Calculated properties

According to PET-OMat-S+D3(BJ) (machine-learned potential), Mo2Se3Te (space group P3m1) (P3m1 order with 15% unlike pairs) has a total energy minus that of the P3m1 configuration in which 6% of pairs are unlike of 0.202 meV atom⁻¹.